First-principles data

A Zn atom (bonded to 4 O; 2.37 Å from the defect) at interstitial H (charge +1; as a hydroxyl; nearest metals Zn at 2.4 Å, Zn at 2.4 Å, Zn at 2.4 Å, Ga at 2.4 Å and In at 2.7 Å) in low-density a-InGaZnO<sub>4</sub> model with ρ = 5.53 g·cm⁻³ was studied in LAK on r²SCAN geometries (remark: such values missed their lab check; a learned potential made the glass), where its ⁶⁷Zn C_Q equals 26.1 MHz.
The reaction O-Zr(NMe2)3* + H2O → O-Zr(NMe2)2(OH)* + HNMe2 (co-reactant's ligand exchange; following O-H* + Zr(NMe2)4 → O-Zr(NMe2)3* + HNMe2; the grafted Zr is bonded to one O and one OH of the surface) on hydroxylated (101) surface of α-cristobalite SiO<sub>2</sub>, 4.9 OH nm⁻², all single silanols (1.63 nm² cell) was studied in r²SCAN+rVV10 (remark: not checked against measurements; other bonds change too; the starting surface has a lower form), where its energy of the separated products relative to the separated reactants equals -1.51 eV and its energy change from separated reactants to products still adsorbed on the surface equals -1.43 eV.
The reaction O2 → O* + O* (dissociative adsorption) on bare Rh(111) surface (0.99 nm² cell) was studied in r²SCAN+rVV10 (remark: r2SCAN+rVV10's magnetism here may be an artefact), where its TS bond length of the O–O bond that is cleaved equals 1.71 Å and its lower bound on the TS imaginary frequency equals 462 cm^-1.
*BBB → *B2 + *B over Ru(10-15) was studied in rev-vdW-DF2 (remark: not checked against measurements), where its reaction energy relative to isolated adsorbed species, without coadsorbate interactions equals 0.14 eV.
Within rev-vdW-DF2, CH2N adsorbed on Mo(110) is found to have an adsorbate net charge from Bader charge analysis of -0.99 e, a ΔΦ upon adsorption (1 adsorbate per 1.12 nm²) of -0.17 eV and a maximum harmonic vibrational wavenumber of the adsorbate of 3054 cm^-1.
the 5-cation-layer unsupported (011) slab of polar Pmn2_1 HfO<sub>2</sub> (indexed on a 3.4 × 5.1 × 3.8 Å cell, 1×2 cell, with 1 × (O²⁻ added on the positive face and O²⁻ taken off on the negative face) per 87 Å² cell) was studied in one-shot HSE06 on r²SCAN+rVV10 orbitals and geometries (remark: not checked against measurements; it may have no barrier to the lower form; only metastable; the k-mesh can miss a band edge), where its ionization potential of the positively poled surface equals 7.43 eV, its ionization energy (IE) at the face with negative polarization charge equals 7.97 eV, its EA (positive polar face) equals 2.35 eV, its χ (P⁻ surface) equals 2.89 eV and its calculated electronic band gap (counting any surface states) equals 5.08 eV.
The etch step (*N)2(*NH)SiF + HCl(g) → (*N)2SiClF···*NH2 (HCl adding across the Si-N back bond (to *NH)) on β-Si3N4(0001) with 6.0 F and 6.0 NH per nm² (1.50 nm² cell) was studied in transition-state theory on HSE06-D3(BJ)//r²SCAN+rVV10 with a ωB97M-V cluster correction (remark: r2SCAN+rVV10 missed its lab check on barriers), where its log10 of the elementary-step rate per free surface site in s⁻¹ from the gas at p = 1 Torr and T = 25 °C equals -18.7, its log10 of the elementary-step rate per free surface site in s⁻¹ from the gas at p = 1 Torr and T = 250 °C equals -9.8, its log10 of the elementary-step rate per free surface site in s⁻¹ from the gas at p = 1 Torr and T = 600 °C equals -5.0, its log10 k (k in s⁻¹, reaction from the adsorbed state, 25 °C) equals -13.5 and its log10 k (k in s⁻¹, reaction from the adsorbed state, 250 °C) equals -3.0.
Within r²SCAN + T-matrix, a Ni substitutional (Ni<sub>Si</sub>) in diamond cubic Si in Fd-3m (neutral) (remark: not checked against measurements; the change in the bonds probably reaches beyond the atoms calculated; rough, as its electronic state depends on the k-points; rough, as an atom is too loosely held to be harmonic) is found to have a resonance frequency for phonon scattering of 1.2 THz.